First-principles data

Q: What does PBE+D3(BJ) give for CaHg$_2$P$_2$ (I4/mmm) (in the CaHg$_2$As$_2$ lattice)?
A: The average nearest-neighbor distance is 2.611 Å and the mean distance between the P site and its first-shell neighbors is 2.121 Å.

Task: estimate the PBE+D3(BJ) result for PdTeSe (P3m1) (+2% equibiaxial strain in (11$\bar{2}$0), other strain components zero).
Answer: average nearest-neighbor distance 2.625 Å, shortest Te–neighbor distance in the first coordination shell 2.666 Å and longest Te–neighbour distance in the first coordination sphere 2.678 Å

Q: What does r2SCAN+rVV10 give for ordered GeSe$_{0.75}$Te$_{0.25}$ (Pm) (-3.6% equibiaxial strain in (001), other strain components zero)?
A: The average nearest-neighbor distance is 2.559 Å, the shortest Te–neighbor distance in the first coordination shell is 2.683 Å and the longest Te–neighbour distance in the first coordination sphere is 2.789 Å.

Task: estimate the DFT-PBE result for TiMoN$_2$ (P$\bar{3}$m1) (+1.5% equibiaxial strain in (0001), other strain components zero).
Answer: average nearest-neighbor distance 2.165 Å, shortest Ti–neighbor distance in the first coordination shell 2.150 Å and longest Ti–neighbour distance in the first coordination sphere 2.150 Å

Q: What does DFT-PBEsol give for PbTiGe2 (Pmm2) (on the lattice of PbSiGe2)?
A: The average nearest-neighbor distance is 2.506 Å and the ⟨d⟩ from the Ti site to its 4 NNs is 2.578 Å.

Q: What does DFT-PBEsol give for Sr$_2$GeMnO$_6$ (P$\bar{3}$m1) (in the Sr$_2$PbMnO$_6$ lattice)?
A: The average nearest-neighbor distance is 2.123 Å and the ⟨d⟩ from the Ge site to its 6 NNs is 2.021 Å.

Q: What does DFT-PBE give for ZnS (P63mc) (+1.12% shear strain between [1-100] and [0001])?
A: The average nearest-neighbor distance is 2.354 Å, the shortest S–neighbor distance in the first coordination shell is 2.353 Å and the longest S–neighbour distance in the first coordination sphere is 2.360 Å.

Q: What does DFT-PBE give for CuInIr$_4$O$_8$ (F$\bar{4}$3m) (+2.4% axial strain along [110] at fixed cross-section)?
A: The average nearest-neighbor distance is 2.106 Å, the shortest Ir–neighbor distance in the first coordination shell is 2.083 Å and the longest Ir–neighbour distance in the first coordination sphere is 2.106 Å.